Computed values

monoclinic manganese metavanadate (at 300 K) was studied in r2SCAN+U, where its median heat-carrier speed in the most thermally conductive direction equals 2.8 km s⁻¹ and its median relaxation time of heat-carrying phonons along the highest-κ direction equals 1.2 ps.
Al₂BiS₄ (space group P4/nnc) (at 300 K) was studied in r²SCAN, where its median phonon group velocity (heat-carrying modes, minimum-κ direction) equals 1.6 km s⁻¹ and its τ_median of heat carriers along the axis of smallest κ equals 50 ps.
Within r2SCAN+U, Mn₂ZnO₆ (space group P3̄1m) (at 600 K) is found to have a median phonon group velocity (heat-carrying modes, minimum-κ direction) of 1.8 km s⁻¹ and a τ_median of heat carriers along the axis of smallest κ of 1.5 ps.
h-BN (space group P63/mmc) (at 300 K) was studied in r2SCAN+rVV10, where its median phonon group velocity (heat-carrying modes, minimum-κ direction) equals 2.3 km s⁻¹ and its τ_median of heat carriers along the axis of smallest κ equals 7.2 ps.
Within r2SCAN+rVV10, ordered W₀.₇₅Mo₀.₂₅Se₂ (space group P6̄m2) (at 300 K) is found to have a median phonon group velocity (heat-carrying modes, minimum-κ direction) of 1.3 km s⁻¹ and a τ_median of heat carriers along the axis of smallest κ of 220 ps.
Within r2SCAN+rVV10, WSeS (space group P-3m1) (at 600 K) is found to have a median heat-carrier speed in the most thermally conductive direction of 2.4 km s⁻¹ and a median relaxation time of heat-carrying phonons along the highest-κ direction of 24 ps.
iridium(III) bromide (space group C2/m) (at 600 K) was studied in r2SCAN+rVV10, where its median phonon group velocity (heat-carrying modes, minimum-κ direction) equals 1.0 km s⁻¹ and its τ_median of heat carriers along the axis of smallest κ equals 20 ps.
Within r²SCAN, MoCu₂O₅ (space group C2/m) (at 300 K) is found to have a median phonon group velocity (heat-carrying modes, minimum-κ direction) of 1.7 km s⁻¹ and a τ_median of heat carriers along the axis of smallest κ of 4.5 ps.
BaNiSe₂O₆ (space group C2/c) (at 300 K) was studied in r2SCAN+U, where its median heat-carrier speed in the most thermally conductive direction equals 2.0 km s⁻¹ and its median relaxation time of heat-carrying phonons along the highest-κ direction equals 5.3 ps.
Within r²SCAN, triclinic rubidium niobate (at 300 K) is found to have a median heat-carrier speed in the most thermally conductive direction of 1.4 km s⁻¹ and a median relaxation time of heat-carrying phonons along the highest-κ direction of 0.68 ps.
Within r²SCAN, WPr₃O₆Cl₃ (space group P6₃/m) (at 300 K) is found to have a median heat-carrier speed in the most thermally conductive direction of 2.1 km s⁻¹ and a median relaxation time of heat-carrying phonons along the highest-κ direction of 6.2 ps.
Within r²SCAN, Au₂SrP₄ (space group Fddd) (at 600 K) is found to have a median phonon group velocity (heat-carrying modes, minimum-κ direction) of 1.3 km s⁻¹ and a τ_median of heat carriers along the axis of smallest κ of 9.8 ps.
Within r²SCAN, NbULiO₆ (space group P2₁/c) (at 300 K) is found to have a median heat-carrier speed in the most thermally conductive direction of 2.3 km s⁻¹ and a median relaxation time of heat-carrying phonons along the highest-κ direction of 7.5 ps.
Within r²SCAN, HfCuKS₃ (space group Cmcm) (at 300 K) is found to have a median phonon group velocity (heat-carrying modes, minimum-κ direction) of 1.4 km s⁻¹ and a τ_median of heat carriers along the axis of smallest κ of 14 ps.
In₅AgSe₄S₄ (space group P4̄2m) (at 600 K) was studied in r2SCAN+rVV10, where its median phonon group velocity (heat-carrying modes, minimum-κ direction) equals 1.4 km s⁻¹ and its τ_median of heat carriers along the axis of smallest κ equals 19 ps.
Ho₂SrS₄ (space group Pnma) (at 300 K) was studied in r²SCAN, where its median phonon group velocity (heat-carrying modes, minimum-κ direction) equals 1.6 km s⁻¹ and its τ_median of heat carriers along the axis of smallest κ equals 17 ps.
nickel phosphorus trisulfide (space group C2/m) (at 600 K) was studied in r2SCAN+rVV10, where its median phonon group velocity (heat-carrying modes, minimum-κ direction) equals 2.0 km s⁻¹ and its τ_median of heat carriers along the axis of smallest κ equals 23 ps.
Within r²SCAN, CrPdO₄ (space group Cmmm) (at 300 K) is found to have a median phonon group velocity (heat-carrying modes, minimum-κ direction) of 3.2 km s⁻¹ and a τ_median of heat carriers along the axis of smallest κ of 14 ps.
Mg7NiSi4O16 (space group P-1) (at 600 K) was studied in r2SCAN+U, where its median phonon group velocity (heat-carrying modes, minimum-κ direction) equals 3.1 km s⁻¹ and its τ_median of heat carriers along the axis of smallest κ equals 3.9 ps.
ScBiSe₃ (space group P2₁/m) (at 300 K) was studied in r2SCAN+rVV10, where its median phonon group velocity (heat-carrying modes, minimum-κ direction) equals 1.0 km s⁻¹ and its τ_median of heat carriers along the axis of smallest κ equals 34 ps.
Within r²SCAN, NdP₅ (space group P2₁/m) (at 300 K) is found to have a median heat-carrier speed in the most thermally conductive direction of 2.2 km s⁻¹ and a median relaxation time of heat-carrying phonons along the highest-κ direction of 17 ps.
clinopyroxene MnCaSi₂O₆ (at 600 K) was studied in r2SCAN+U, where its median heat-carrier speed in the most thermally conductive direction equals 2.7 km s⁻¹ and its median relaxation time of heat-carrying phonons along the highest-κ direction equals 0.70 ps.
AgAsSeO6 (space group P312) (at 600 K) was studied in r²SCAN, where its median phonon group velocity (heat-carrying modes, minimum-κ direction) equals 2.0 km s⁻¹ and its τ_median of heat carriers along the axis of smallest κ equals 2.1 ps.
Ca2ZnHfS5 (space group Cmc21) (at 300 K) was studied in r²SCAN, where its median heat-carrier speed in the most thermally conductive direction equals 1.8 km s⁻¹ and its median relaxation time of heat-carrying phonons along the highest-κ direction equals 4.0 ps.
Within r²SCAN, B19 IrMo (space group Pmma) (at 600 K) is found to have a median heat-carrier speed in the most thermally conductive direction of 1.7 km s⁻¹ and a median relaxation time of heat-carrying phonons along the highest-κ direction of 9.0 ps.
Y₂Se₂S (space group Immm) (at 300 K) was studied in r2SCAN+rVV10, where its median heat-carrier speed in the most thermally conductive direction equals 1.9 km s⁻¹ and its median relaxation time of heat-carrying phonons along the highest-κ direction equals 15 ps.
DyBi2O4Cl (space group P4/mmm) (at 300 K) was studied in r²SCAN, where its median phonon group velocity (heat-carrying modes, minimum-κ direction) equals 1.2 km s⁻¹ and its τ_median of heat carriers along the axis of smallest κ equals 25 ps.
NaTmS2 (space group R-3m) (at 300 K) was studied in r²SCAN, where its median heat-carrier speed in the most thermally conductive direction equals 1.6 km s⁻¹ and its median relaxation time of heat-carrying phonons along the highest-κ direction equals 9.0 ps.
Within r2SCAN+rVV10, magnesium telluride (space group P6₃/m) (at 300 K) is found to have a median heat-carrier speed in the most thermally conductive direction of 1.2 km s⁻¹ and a median relaxation time of heat-carrying phonons along the highest-κ direction of 13 ps.
CeSe₂S (space group P2₁/m) (at 300 K) was studied in r2SCAN+rVV10, where its median heat-carrier speed in the most thermally conductive direction equals 1.3 km s⁻¹ and its median relaxation time of heat-carrying phonons along the highest-κ direction equals 9.7 ps.
Within r2SCAN+rVV10, tungsten difluoride dioxide (space group Cmcm) (at 300 K) is found to have a median phonon group velocity (heat-carrying modes, minimum-κ direction) of 1.1 km s⁻¹ and a τ_median of heat carriers along the axis of smallest κ of 6.5 ps.
Within r2SCAN+U, CrMgAgF₆ (space group P3̄1c) (at 600 K) is found to have a median phonon group velocity (heat-carrying modes, minimum-κ direction) of 1.4 km s⁻¹ and a τ_median of heat carriers along the axis of smallest κ of 2.1 ps.